DFT results

Ti4WIn3 (P4/mmm) was studied in DFT-r2SCAN, where its phonon-limited basal-plane resistivity at room temperature equals 58.96 uOhm cm, its c-axis ρe-ph at room temperature equals 943.8 uOhm cm, its λe-ph equals 0.610 and its electronic mean free path ℓ at room temperature equals 2.780 nm.

Within DFT-PBEsol, CuAuSc2Ge2 (P3m1) is found to have a density of 8.023 g/cm³, a mean NN distance of 2.601 Å, a lattice parameter a of 4.223 Å, a lattice parameter c of 6.642 Å and a mean distance between the scandium site and the 14 closest atoms of 3.014 Å.

Within DFT-PBEsol, Pb5Si3 (Amm2) is found to have a volume of 31.7 Å³/atom.

Within DFT-PBEsol, In5P2As3 (I-4m2) is found to have a bulk elastic modulus of 60 GPa.

Within DFT-PBEsol, B2 VRu (Pm-3m) (-1.5% biaxial strain in the (110) plane) is found to have a N(E) within ~0.2 eV of EF of 1.547 states/eV per atom, a Fermi-surface average of vF of 3.084 10⁵ m/s, a strain energy Es of 7.103 meV per atom and an average in-plane normal stress (+ tensile, − compressive) of -6.086 GPa.

TiIrRhSn (I-4m2) was studied in DFT (LDA), where its min. optical phonon freq. at Γ (imag. as negative) equals 117.3 cm-1.

ReIr3 (P63/mmc) was studied in MACE-MPA-0 (machine-learned potential), where its formation energy from the elements equals -0.16 eV per atom.

Within DFT-HSE06, Zn2LiNaCs2Se4 (C222) is found to have a volume of 27.7 Å³/atom.

NbHf2VC4 (Cmmm) was studied in DFT-HSE06, where its formation energy from the elements equals -0.73 eV per atom.

CoCu2In2 (P3m1) (at 16 GPa) was studied in DFT-r2SCAN (remark: doubtful), where its volume equals 14.6 Å³/atom.

Mg4SSe2Te (P-4m2) was studied in DFT-r2SCAN, where its Debye temperature derived from elastic moduli equals 257.9 K.

Within BLYP, BaPtF (R-3m) (remark: doubtful: it includes the strain energy of another functional's geometry) is found to have a formation energy from the elements of -2.55 eV per atom.